Li2La2Mn3O10 (space group I4/mmm) was studied in PBE+U, where its net spin moment equals 0.5 Bohr magnetons per atom.